BaPrBi (I4/mmm) by Meep, on r2SCAN -> WGP extinction ratio at 365 nm 23.0 dB, wire-grid transmission for the passed polarisation at 365 nm 66 %